DFT results

When YPb2 in P6/mmm is calculated with DFT-PBEsol, the energy of formation is -0.3 eV per atom. Measurements on YPb2 (phase not stated) find a formation enthalpy of -111.7 kJ/mol (direct isoperibol calorimetry).

We ran SCAN on NiPtCoFe in Pmmm (remark: doubtful: it includes the strain energy of another functional's geometry) and found that its energy of formation is -0.3 eV per atom.

We ran DFT-r2SCAN on a sheet of Bi4Se3Te3 and found that its energy of formation is -0.3 eV per atom.

When PdRuSc in Imma is calculated with DFT-PBE, the energy of formation is -0.5 eV per atom.